DFT results

Q: What does DFT-PBEsol give for the band of the symmetric C-H stretch of CH2 bonded to C and Si (one mode per cell) at the reacting site after the step N-H* + Si(nPr)Cl3 → N-Si(nPr)Cl2* + HCl on β-Si3N4(0001) with NH2 and NH coverages of 6.0 and 6.0 nm⁻² (supercell cross-section 1.5 nm²) (remark: not checked against measurements; the product may have lower forms; rough, from few k-points)?
A: The IR band intensity per simulation cell (sum over both field directions parallel to the surface) is 5.9 km/mol.

Task: estimate the DFT-PBEsol result for the band of the Al-F stretch of F bonded to Al (mixed with the motion of the slab's own bonds; 7 modes per cell) on fluorinated α-Al2O3(0001), with 5.1 terminal F and 5.1 bridging F per nm² (supercell cross-section 1.4 nm²) (remark: not checked against measurements; rough, from few k-points).
Answer: IR band intensity per simulation cell (sum over both field directions parallel to the surface) 46 km/mol

Task: estimate the DFT-PBEsol result for the band of the bend of OH bonded to Si (mixed with the rock of CH3 bonded to Si; Si-O stretch of OH bonded to Si; 2 modes per cell) on α-cristobalite SiO2(101) with 2.4 trimethylsilyl-capped oxygen atoms and 2.4 OH groups per nm² (supercell cross-section 1.6 nm²) (remark: not checked against measurements; one of several forms of this termination; less sure, as it couples to atoms that were held; rough, from few k-points).
Answer: IR band intensity per simulation cell (sum over both field directions parallel to the surface) 120 km/mol

Task: estimate the DFT-PBEsol result for the band of the scissor of CH2 bonded to C and N (mixed with the antisymmetric deformation of CH3 bonded to C; antisymmetric deformation of CH3 bonded to N; 2 modes per cell) at the reacting site after the step O-H* + Hf(NEtMe)4 → O-Hf(NEtMe)3* + HNEtMe on Si(100)-(2×1) with 0.5 ML OH and 0.5 ML H (one of each on every dimer, OH all on one side of the row) (supercell cross-section 1.2 nm²) (remark: not checked against measurements; the product may have lower forms).
Answer: infrared band strength per cell for out-of-plane polarisation 0.3 km/mol

Q: What does DFT-PBEsol give for the band of the O-H stretch of hydrogen-bonded OH bonded to two Hf (the higher in wavenumber of 2 such; one mode per cell) on amorphous HfO2 with a surface OH density of 6.7 nm⁻² (supercell cross-section 1.2 nm²) (remark: not checked against measurements; one small patch, and a learned potential made the glass)?
A: The infrared band strength per cell for out-of-plane polarisation is 10 km/mol.